CdHg₂Te₃ in No. 156
functional: PBEsol
atomic volume: 34.5 Å³ per atom

Ba₂HfZrO₆ in No. 123
functional: LAK
atomic volume: 15.1 Å³ per atom

ordered Mg₀.₁₂₅Zn₀.₈₇₅S in No. 156
functional: MACE-MPA-0 (machine-learned potential)
atomic volume: 20.6 Å³ per atom

Mg2Zn4S3Te3 in Cm
functional: r2SCAN
atomic volume: 25.2 Å³ per atom

Hf5CP3N in Cm
functional: r2SCAN
atomic volume: 15.7 Å³ per atom

SnSSe in No. 156
functional: MACE-MPA-0+D3(BJ) (machine-learned potential)
atomic volume: 24.0 Å³ per atom

Cu2WS2Se2 in Fmm2
functional: PET-MAD-S 1.6+D3(BJ) (machine-learned potential)
atomic volume: 22.2 Å³ per atom

LiNbO3-type ZnSnO₃
functional: rigid-ion Morse (force field)
atomic volume: 11.0 Å³ per atom